Simulation summary

Sc<sub>4</sub>ZrN<sub>4</sub> in C2/m, monoclinic, pair: Sc Zr by PET-MAD, in a cluster expansion on structures that the potential relaxed and DFT didn't → ordering energy from an MLIP-based cluster expansion 7 meV/atom